Computed values

TiHf4N5 (space group I4/mmm), neutral Hf-site vacancy (V_Hf) (site 2 of 2), supercell of 50 atoms by GGA-PBEsol → avg. 1NN radial relaxation around the defect (+ outward, − inward) 0.070 Å, maximum displacement of a host atom from its unrelaxed position 0.154 Å
FeAl3Co4 (space group Im-3m), neutral Co-site vacancy (V_Co), supercell of 32 atoms by GGA-PBE → avg. 1NN radial relaxation around the defect (+ outward, − inward) -0.070 Å, maximum displacement of a host atom from its unrelaxed position 0.073 Å
MgPb2S2Se (space group C2/m), neutral Mg vacancy, 30-atom cell by GGA-PBE → avg. 1NN radial relaxation around the defect (+ outward, − inward) 0.297 Å, maximum displacement of a host atom from its unrelaxed position 0.320 Å
TiZrN2 (space group P4/mmm), neutral Ti-on-Zr antisite (Ti_Zr), supercell of 32 atoms by GGA-PBE → avg. 1NN radial relaxation around the defect (+ outward, − inward) -0.048 Å, maximum displacement of a host atom from its unrelaxed position 0.050 Å
Hg2Cd4S3Se3 (space group P1), neutral Se-site vacancy (V_Se) (next to 3 Cd and 1 Hg), supercell of 24 atoms by r²SCAN → avg. 1NN radial relaxation around the defect (+ outward, − inward) -0.214 Å, maximum displacement of a host atom from its unrelaxed position 1.925 Å
NiCo3Si8 (space group C2/m), neutral Co-site vacancy (V_Co) (site 2 of 2), supercell of 36 atoms by GGA-PBEsol → avg. 1NN radial relaxation around the defect (+ outward, − inward) -0.057 Å, maximum displacement of a host atom from its unrelaxed position 0.062 Å
AgAlO2 (space group P63/mmc), neutral Ag vacancy, 32-atom cell by GGA-PBEsol → avg. 1NN radial relaxation around the defect (+ outward, − inward) 0.029 Å, maximum displacement of a host atom from its unrelaxed position 0.046 Å
Au7InO4 (space group C2/m), neutral Au-site vacancy (V_Au) (site 4 of 4), supercell of 36 atoms by GGA-PBE → avg. 1NN radial relaxation around the defect (+ outward, − inward) -0.016 Å, maximum displacement of a host atom from its unrelaxed position 0.089 Å